[rVV10] monoclinic As2Sb2Se3Te3 [P2/m] (remark: without LO-TO splitting): maximum zone-center phonon frequency (no LO-TO splitting) = 191 cm⁻¹
[SevenNet-0 (machine-learned potential)] trigonal Cd7BeS6Se2 [P3m1] (remark: without LO-TO splitting): maximum zone-center phonon frequency (no LO-TO splitting) = 533 cm⁻¹
[SevenNet-l3i5 (machine-learned potential)] MgHgS2 [Pmc21] (remark: without LO-TO splitting): maximum zone-center phonon frequency (no LO-TO splitting) = 318 cm⁻¹
[PET-MAD-S 1.6 (machine-learned potential)] hexagonal Sr5Ga5Si [P-6m2] (remark: without LO-TO splitting): maximum zone-center phonon frequency (no LO-TO splitting) = 207 cm⁻¹
[MACE-MPA-0 (machine-learned potential)] rhombohedral Si5C2Ge3 [R3m] (remark: without LO-TO splitting): maximum zone-center phonon frequency (no LO-TO splitting) = 678 cm⁻¹
[MACE-MPA-0 (machine-learned potential)] hexagonal Nb5Ge [P-62m] (remark: without LO-TO splitting): maximum zone-center phonon frequency (no LO-TO splitting) = 192 cm⁻¹
[PET-MAD-S 1.6 (machine-learned potential)] hexagonal Sr5Ga5Sn [P-6m2] (remark: without LO-TO splitting): maximum zone-center phonon frequency (no LO-TO splitting) = 197 cm⁻¹
[MACE-MPA-0 (machine-learned potential)] CaLaZn [I4mm] (remark: without LO-TO splitting): maximum zone-center phonon frequency (no LO-TO splitting) = 143 cm⁻¹